DFT results

compound; space group; method; calculated E_gap [eV]
Tl2BaTe2; R-3m, no. 166; DFT-HSE06; 1.9